Calculated properties

We ran PBEsol on hexagonal NiAu₂Tl₃In₃ intermetallic (P6̄2m) and found that its magnetic moment per atom is 0.0 μB/atom.
When W2B (I4/mcm) is calculated with r2SCAN, the magnetic moment per atom is 0.0 μB/atom.
When hexagonal ScPd₂ intermetallic (P6₂22) is calculated with PBEsol, the magnetic moment per atom is 0.0 μB/atom.
When trigonal BaCHF₂ (P3̄) is calculated with r2SCAN+rVV10, the magnetic moment per atom is 0.0 μB/atom.
When orthorhombic K₇AsS₂ (Imma) is calculated with HSE06+D3, the magnetic moment per atom is 0.0 μB/atom.
When rhombohedral Mo₂FeAl₃ intermetallic (R3̄m) is calculated with r2SCAN, the magnetic moment per atom is 0.3 μB/atom.
We ran r2SCAN+rVV10 on triclinic U₂ScLiO₄Cl₈ (P1̄) and found that its magnetic moment per atom is 0.0 μB/atom.
We ran r2SCAN+D4 on trigonal hafnium titanium sulfide (Hf₂TiS₆) (P3̄m1) and found that its magnetic moment per atom is 0.0 μB/atom.
When monoclinic LaCu₁₁Ga intermetallic (C2/m) is calculated with r2SCAN, the magnetic moment per atom is 0.0 μB/atom.
We ran r2SCAN on monoclinic HfAs₂O₇ (C2) and found that its magnetic moment per atom is 0.0 μB/atom.
When hexagonal yttrium nitride (YN) (P6₃/mmc) is calculated with r2SCANh, the magnetic moment per atom is 0.0 μB/atom.
We ran r2SCAN+rVV10 on cubic La₃CTe (Pm3̄m) and found that its magnetic moment per atom is 0.0 μB/atom.